Ca2Al2(B2O5)(BO3)2 [P-1] was studied in DD-r²SCANH, where its DD-r2SCANH minimum direct gap minus fundamental gap equals 0.05 eV. Within r2SCAN meta-GGA, Lu4IrBi2 [I4/mcm] (remark: the magnetic order is undecided) is found to have a maximum local magnetic moment of 0.06 Bohr magnetons, a magnetization of 0.04 T, a modulus of the electron spin polarization P(EF) of 27 % and an energy by which FM order is favored over the best competing order of 2 meV per magnetic atom. Within r2SCAN meta-GGA, MgIrZn2 [I4/mmm] is found to have a theoretical bandgap energy of 0.00 eV. Within HSE06 hybrid DFT, RbS [Pbam] is found to have a theoretical bandgap energy of 2.77 eV.